Q: What does LDA on r2SCAN+rVV10 geometries give for a free-standing (111) film of 5 cation layers cut from monoclinic (P21/c) Hf0.5Zr0.5O2 (Hf and Zr in alternate planes, with 4 HF taken up on each face per 49 Å² cell) (remark: not checked against measurements)?
A: The surface energy (mean of both faces, relative to the crystal and free HF at 0 K) is -1.05 J/m², the energy relative to the bulk monoclinic (P21/c) phase and free HF at 0 K is -322.2 meV per cation and the energy change from the bare film (per HF taken up, negative if favorable) is -2.012 eV.

Q: What does LDA on r2SCAN+rVV10 geometries give for an unsupported (011) nanosheet comprising 4 cationic layers of m-HfO2 (P21/c) (bare) (remark: not checked against measurements)?
A: The surface energy (mean of both faces) is 1.76 J/m², the energy relative to the bulk monoclinic (P21/c) phase is 1022.0 meV per cation and the magnitude of the difference between its faces' vacuum levels is 0.00 eV.

Q: What does LDA on r2SCAN+rVV10 geometries give for an unsupported (111) nanosheet comprising 5 cationic layers of m-ZrO2 (P21/c) (with 3 HCl taken up on each face per 49 Å² cell) (remark: not checked against measurements)?
A: The surface energy (mean of both faces, relative to the crystal and free HCl at 0 K) is -0.14 J/m², the energy relative to the bulk monoclinic (P21/c) phase and free HCl at 0 K is -44.7 meV per cation and the energy change from the bare film (per HCl taken up, negative if favorable) is -1.711 eV.